Within BLYP, beta-FeSe [P4/nmm] (remark: it relaxed far from the starting structure) is found to have a spin moment per Fe atom of 2.31 μB.

fluorite CdF2 was studied in vdW-DF3-opt2, where its cell length a equals 5.411 Å. In the lab, it shows a = 5.39 Å (cF12).